Computed values

When ordered Sn0.5Ge0.25Si0.25 [P-4m2, No. 115] (-1% biaxial strain in the (001) plane) is calculated with GFN1-xTB (tight binding), the lowest ω_opt(Γ) (< 0 if imaginary) is 17.28 cm-1. We ran MACE-MPA-0 (machine-learned potential) on YLuO3 [P3m1] and found that its lowest ω_opt(Γ) (< 0 if imaginary) is 111.1 cm-1. When ordered Cd0.5Zn0.5Te [P3m1, No. 156] (+1% biaxial strain in the (0001) plane) is calculated with PET-MAD-S 1.6 (machine-learned potential), the lowest ω_opt(Γ) (< 0 if imaginary) is 35.96 cm-1. We ran MACE-MPA-0 (machine-learned potential) on SrAl2TiO6 [Imm2, No. 44] and found that its lowest ω_opt(Γ) (< 0 if imaginary) is -222.0 cm-1. In experiments on unstrained TiO2 (anatase, I41/amd), the refractive index is 2.55 (visible). In experiments on unstrained TiO2 (rutile, P42/mnm), the electronic permittivity is 7.37 (weighted mean over directions) and the size of the birefringence is 0.287 (visible). When TiO2 [Fd-3m, No. 227] (+2.25% biaxial strain in the (001) plane) is calculated with LDA, the lowest ω_opt(Γ) (< 0 if imaginary) is 54.53 cm-1, the average high-frequency dielectric constant is 3.263, the long-wavelength index of refraction (isotropic average) is 1.806 and the Δn (ne − no) is -0.056. We ran PET-OMat-S+D3(BJ) (machine-learned potential) on In2S3 [R-3m, No. 166] (-1.5% biaxial strain in the (0001) plane) and found that its lowest ω_opt(Γ) (< 0 if imaginary) is -60.60 cm-1. We ran EAM (force field) on TiTaCo2 [P4/mmm, No. 123] and found that its lowest ω_opt(Γ) (< 0 if imaginary) is 138.8 cm-1. We ran GGA-PBEsol on α-WO3 [P4/nmm, No. 129] (+1% uniaxial strain along [110]) and found that its lowest ω_opt(Γ) (< 0 if imaginary) is -239.9 cm-1. We ran Stillinger-Weber (force field) on ordered HgSe0.4Te0.6 [I-4m2, No. 119] and found that its lowest ω_opt(Γ) (< 0 if imaginary) is 30.69 cm-1. We ran r²SCAN on PdTe2 [P-3m1, No. 164] (at 4 GPa) and found that its lowest ω_opt(Γ) (< 0 if imaginary) is 77.01 cm-1. We ran PET-OMat-S (machine-learned potential) on ordered W0.375Mo0.625N [P3m1, No. 156] and found that its lowest ω_opt(Γ) (< 0 if imaginary) is -49.42 cm-1. We ran PET-OMat-S+D3(BJ) (machine-learned potential) on As2Se3 [C2/m, No. 12] (+2% biaxial strain in the (100) plane) and found that its lowest ω_opt(Γ) (< 0 if imaginary) is 55.73 cm-1.